| Formula | Space group | System | Method | Remark | Result |
|---|---|---|---|---|---|
| diamond cubic Si | Fd-3m | interstitial Tc, charge 0, spin 1/2, about D2d symmetry, nucleus: Si with 4 Si at 2.35 to 2.39 Å and 1 Tc at 2.74 Å, 2.74 Å from the atom with the most spin, mean of 4 alike | DD-PBE0 on HSE06 geometries | sensitive to the k-mesh | Voronoi spin population of the atom 0.008 electrons |
| OH-terminated amorphous TiO2 (4.1 OH nm⁻²) | - | reaction O-H* + Hf(NMe2)4 → O-Hf(NMe2)3* + HNMe2 (Hf(NMe2)4 = tetrakis(dimethylamido)hafnium) at a full inhibitor layer of (dimethylamino)trimethylsilane (bound by SiMe3(NMe2) + H* → SiC3H9* + C2H7N; 3.4 per nm²), less one molecule per cell,, 1.46 nm² supercell, gas pressure 10 Pa | transition-state theory on rev-vdW-DF2//r²SCAN+rVV10 | not checked against measurements; one patch of a glass that a learned potential made; with estimated vibrations | Arrhenius activation energy at 250 °C, relative to the adsorbed state 0.07 eV; log10 of the rate constant from the adsorbed state in s⁻¹ at 250 °C 8.5; decadic logarithm of the reverse reaction rate constant, k in s⁻¹, at 250 °C 4.2; base-10 logarithm of the reactive sticking coefficient, 250 °C -3.9 |
| Pca2₁ HfO2 with an uncompensated oxygen-vacancy concentration of 3.12% of the O sublattice | - | fully relaxed Hf32O62 supercell | r²SCAN+rVV10 | - | effective coordination number of Hf 6.6; mean interatomic distance from Hf to its bonded neighbors 2.129 Å; effective coordination number of O 3.4; mean interatomic distance from O to its bonded neighbors 2.127 Å |
| cubic C1 Ru3 Zr1 | Pm-3m | r²SCAN geometry | PBEsol | - | resistivity–mean free path product, constant-λ approximation 15.8 ×10⁻¹⁶ Ω m² |
| 4H-SiC | P63mc | Be on Si's site next to interstitial H, on the quasi-cubic site of Si, net spin 1 μB at charge 0 and 0 μB at charge -1, in a metastable form at charge -1 | DD-r²SCAN | such barriers missed their lab check, and real ones can be far lower | electron capture barrier Eb (classical, CCD, initial charge state q = 0) 2.21 eV |
| alpha-Al2O3 | - | Fe incorporated on the Al sublattice, charge +2, spin 3/2, about C3 symmetry, nucleus: O with 3 Al at 1.90 to 2.03 Å and 1 Fe at 1.91 Å, 1.91 Å from the atom with the most spin, mean of 3 alike | PBEsol on HSE06 geometries | - | isotropic ¹⁷O HFCC -1.49 MHz; axial component of the ¹⁷O hyperfine tensor, (A∥ − A_iso)/2 2.59 MHz; nuclear quadrupole coupling constant of ¹⁷O -4.63 MHz; Voronoi spin population of the atom 0.009 electrons |
| hydrolysis of the Si–O bond of Si(CH3)2(OH)-OSi(OH)3 (a low-k organosilicate cluster model) in aqueous solution | - | associative reaction in pure water with 3 more waters included explicitly | r²SCAN-D4/SMD//B3LYP-D4 | this method missed its lab check | largest free energy barrier at 25 °C measured from the reactants or any preceding minimum 122.7 kJ mol⁻¹; log10(k_Eyring/s⁻¹) per bond at 25 °C in pure water -8.7 |
| amorphous indium gallium zinc oxide with an atomic ratio of In:Ga:Zn = 2:1:2 | - | O atom (bonded to 4 In at 2.10 to 2.28 Å), defect-free quenched configuration #2 | r²SCAN with semicore states | such values missed their lab check; a learned potential made the glass | ¹⁷O quadrupole coupling constant (C_Q) -0.90 MHz |
| amorphous InGaZnO4 | - | O atom (bonded to 2 Ga and 1 Zn; 3.53 Å from the defect) at interstitial H (charge -1; as H on metal; nearest metals Zn at 1.6 Å, Ga at 1.7 Å, Zn at 3.0 Å, Zn at 3.2 Å and Ga at 3.3 Å) | r2SCAN | not checked against measurements; a learned potential made the glass; usually not the lowest form at this charge; without the cell's charged background, about 0.2 eV higher per unit of positive charge; with the core hole its sign may differ | O 1s binding energy shift in the initial-state approximation, relative to the O mean in the pristine film -0.07 eV; ΔEB(O 1s, initial state) with respect to the same site in the defect-free cell 0.01 eV |
| gaseous Ir(Me-amd)3 | - | Me-amd: N,N'-dimethylacetamidinato | PBE0-D3(BJ) | - | total dipole moment 0.21 D; E_HOMO -4.23 eV; calculated HOMO/LUMO gap, ΔEH-L 3.97 eV; zero-point energy (ZPE) 1034.3 kJ mol⁻¹; entropy at 298 K and standard pressure 759 J/(mol K); harmonic vibrational frequency of the most intense IR band 2996 cm^-1 |
| dissociation of adsorbed CHOH into HCO* and H* on Si-terminated NiSi2(111) | - | - | optB88-vdW//rev-vdW-DF2 | the same calculation in rev-vdW-DF2 missed its lab check | forward activation barrier from the adsorbed reactant 0.42 eV |
| gas-phase dissociation PMe2(NHMe) → PMe(NHMe) + CH3 | - | - | ωB97M-V//ωB97X-D3(BJ) | not checked against measurements | bond cleavage energy at 0 K 2.97 eV |